Computed values

V₂Fe₃Pt₃ in Pmmm, neutral iron vacancy defect (site 3 of 3), 32-atom cell, μi = μi(pure element) by DFT-r2SCAN (remark: doubtful) -> formation enthalpy 1.70 eV
TaRuCoGa in F-43m, neutral Ru vacancy, 32-atom cell, from the pure elements by DFT-r2SCAN -> formation enthalpy 1.94 eV